Simulation summary

Q: What does HSE06@PBE give for a (001) slab of tetragonal magnesium carbide (MgC2) [I4/mmm] (5.6 Å film)?
A: The computed smallest direct gap is 4.760 eV.

Task: estimate the DFT-PBEsol result for AgIr [P4/mmm].
Answer: volume 15.3 Å³ per atom

Task: estimate the DFT (LDA) result for monoclinic HfGe2Si3N8 [Cm].
Answer: volume 9.6 Å³ per atom

Task: estimate the DFT (LDA) result for a neutral V_Cd center in B1 CdO (32-atom cell).
Answer: computed gap between filled and empty levels 0.000 eV

Q: What does rev-vdW-DF2 give for Sb substituting for Mo in 2H-MoS2 [P63/mmc] (12.5% Sb) (remark: doubtful)?
A: The net spin moment of the cell is 0.081 μB and the largest spin moment on one atom is 0.019 μB.

Q: What does PBE+D3(BJ) give for a nanosheet of monoclinic Sn3S4Se2 [C2/m] (2 layers)?
A: The cleavage energy is 0.33 J/m².

Q: What does PBE0 give for hexagonal sodium platinum selenide (NaPt2Se3) [P6_3mc]?
A: The computed widest gap near the Fermi level is 2.396 eV and the computed gap between filled and empty levels is 2.396 eV.

Task: estimate the DFT-PBE result for a neutral V_N center in orthorhombic In3NPAs [Imm2] (30-atom cell) (remark: doubtful).
Answer: net spin moment of the cell 0.051 μB and largest spin moment on one atom 0.006 μB